{"formula": "Si4O5N2 (amorphous)", "case": "one NO molecule", "xc": "transition-state theory on r2SCAN+rVV10", "remark": "not checked against measurements; a learned potential made the glass; the search can miss sites where the gas takes an electron or reacts; uncertain by an order of magnitude or more; a real film may be far more permeable", "median log10 gas permeability over 5 cells (mol·m⁻¹·s⁻¹·Pa⁻¹, dilute limit, 25 °C)": -37.4, "median log10 gas permeability over 5 cells (mol·m⁻¹·s⁻¹·Pa⁻¹, dilute limit, 200 °C)": -29.3, "median log10 gas permeability over 5 cells (mol·m⁻¹·s⁻¹·Pa⁻¹, dilute limit, 400 °C)": -25.2, "median log10 gas permeability over 5 cells (mol·m⁻¹·s⁻¹·Pa⁻¹, dilute limit, 900 °C)": -20.9}
{"formula": "silicon oxycarbide (amorphous, 9 at% C, 0 at% H, model formula Si42C10O64)", "case": "one CO molecule", "xc": "transition-state theory on PBE0-D3(BJ) on r2SCAN+rVV10 geometries", "remark": "not checked against measurements; the glass is a bond-switching model; for the intact gas, which may also react with the glass; uncertain by an order of magnitude or more; a real film may be far more permeable", "median log10 gas permeability over 5 cells (mol·m⁻¹·s⁻¹·Pa⁻¹, dilute limit, 25 °C)": -24.6, "median log10 gas permeability over 5 cells (mol·m⁻¹·s⁻¹·Pa⁻¹, dilute limit, 200 °C)": -21.2, "median log10 gas permeability over 5 cells (mol·m⁻¹·s⁻¹·Pa⁻¹, dilute limit, 400 °C)": -19.4, "median log10 gas permeability over 5 cells (mol·m⁻¹·s⁻¹·Pa⁻¹, dilute limit, 900 °C)": -17.5}
{"formula": "normal-density SiO2 continuous random network generated by bond switching", "case": "one NH3 molecule, at the migration bottleneck of one glass model, inside a ring with 7 Si and 7 O members, centred 1.94 Å from the nearest atom before gas insertion, tightest contact 1.79 Å from guest H to host O", "xc": "transition-state theory on r2SCAN+rVV10", "remark": "not checked against measurements; the glass is a bond-switching model; uncertain by an order of magnitude or more; a real film may be far more permeable", "log₁₀[P/(mol m⁻¹ s⁻¹ Pa⁻¹)] (that cell, dilute gas, 200 °C)": -20.5, "log₁₀[P/(mol m⁻¹ s⁻¹ Pa⁻¹)] (that cell, dilute gas, 400 °C)": -19.2, "log₁₀[P/(mol m⁻¹ s⁻¹ Pa⁻¹)] (that cell, dilute gas, 900 °C)": -17.8}
{"formula": "amorphous hydrogenated silicon carbonitride (a-SiCN:H) containing 39 at.% hydrogen (Si36N22C28H54 model)", "case": "one H2O molecule", "xc": "transition-state theory on r2SCAN+rVV10", "remark": "not checked against measurements; the glass is a bond-switching model; for the intact gas, which may also react with the glass; uncertain by an order of magnitude or more; a real film may be far more permeable", "median log10 gas permeability over 5 cells (mol·m⁻¹·s⁻¹·Pa⁻¹, dilute limit, 200 °C)": -15.6, "median log10 gas permeability over 5 cells (mol·m⁻¹·s⁻¹·Pa⁻¹, dilute limit, 400 °C)": -15.3}